Computed values

[GGA-PBEsol] Mo2CSi (P-6m2): volume = 12 Å³/atom
[GAM] VMo2CrN4 (P3m1): density of states within about 0.2 eV of the Fermi level = 0.448 states/eV per atom
[MACE-MPA-0 (machine-learned potential)] Ni2AuCuPb4 (P2/m): volume = 22 Å³/atom
[LDA] Ti4NiAgAl6 (Imm2): density of states within about 0.4 eV of the Fermi level = 0.699 states/eV per atom
[GGA-PBEsol] Na2MnTeO6 (R3): largest spin moment on one atom = 2.495 μB
[r²SCAN] Sc2CoNiGa10 (P4/mmm), neutral Ga-on-Sc antisite, 28-atom cell, from the pure elements: defect formation energy = 3.6 eV
[r²SCAN] tetra-auricupride (AuCu), Ca_Cu center, 1 in 16: lattice constant a = 2.857 Å, lattice constant c = 3.670 Å, mean distance from the doped site to its 12 nearest neighbours = 2.869 Å, change in volume per atom = 3.127 %
[GGA-PBEsol] Ba2ZnSn (P21/m) (remark: without LO-TO splitting): top optical phonon = 132 cm-1